Computed values

Calculations on substitutional phosphorus on the silicon site neighboring substitutional scandium on the silicon site in 4H-SiC (4H polytype, charge +1, C1 symmetry, atom: the defect's P, with 4 C as neighbours) with DFT-r2SCAN yield a single-atom (Einstein) wavenumber (stiffest axis, with all other atoms held) of 551 cm-1, a single-atom (Einstein) wavenumber (middle axis, with all other atoms held) of 509 cm-1 and a single-atom (Einstein) wavenumber (softest axis, with all other atoms held) of 504 cm-1.